formula; space group; system; theory; result
TaLaBa2O6; R-3; (0001)-plane biaxial strain: +2%, cell clamped out of plane; GGA-PBEsol; "energy relative to the unstrained cell 11.63 meV/atom; mean in-plane stress, positive in tension 5.741 GPa"
Ge2Si3; Imm2; +1% uniaxial strain along [001]; Tersoff (force field); "energy relative to the unstrained cell 0.680 meV/atom; uniaxial stress, positive in tension 1.037 GPa"
ordered Si0.5Ge0.5; I-4m2; uniaxial [110] strain of +2%; Tersoff (force field); "energy relative to the unstrained cell 2.866 meV/atom; uniaxial stress, positive in tension 2.162 GPa"
InSc2YN4; I4/mmm; under +6.75% shear between [110] and [001]; GGA-PBEsol; "energy relative to the unstrained cell 22.28 meV/atom; shear stress 8.525 GPa"
Pb2GaSbO6; P4/mmm; +1.5% uniaxial strain along [110]; GGA-PBEsol; "energy relative to the unstrained cell 2.044 meV/atom; uniaxial stress, positive in tension 3.672 GPa"
WSSe; -; 2D sheet, strained +2.4% along both in-plane axes; PET-OMAD-S (machine-learned potential); "energy relative to the unstrained cell 17.95 meV/atom; mean in-plane stress, positive in tension 3.760 N/m"
β-K2CO3; -; uniaxial [010] strain of +1.5%; r²SCAN; "energy relative to the unstrained cell 0.552 meV/atom; uniaxial stress, positive in tension 0.853 GPa"
WHfO5; Pmn2_1; uniaxial [001] strain of -0.5%; GGA-PBE; "energy relative to the unstrained cell 0.246 meV/atom; uniaxial stress, positive in tension -0.948 GPa"
Hf3ZrCN3; R3m; +1% uniaxial strain along [0001]; PET-OMat-S (machine-learned potential); "energy relative to the unstrained cell 1.154 meV/atom; uniaxial stress, positive in tension 3.098 GPa"
AlCu2ScO4; C2/m; (001) biaxial strain, ε = +1%; SevenNet-l3i5 (machine-learned potential); "energy relative to the unstrained cell 2.052 meV/atom; mean in-plane stress, positive in tension 2.824 GPa"
ZrS2; P2_1/c; (001) biaxial strain, ε = +2.4%; GFN1-xTB (tight binding); "energy relative to the unstrained cell 7.701 meV/atom; mean in-plane stress, positive in tension 2.504 GPa"
PtSi5C5Sn; P3m1; uniaxial [1-100] strain of +0.8%; PET-OMat-S (machine-learned potential); "energy relative to the unstrained cell 0.684 meV/atom; uniaxial stress, positive in tension 2.233 GPa"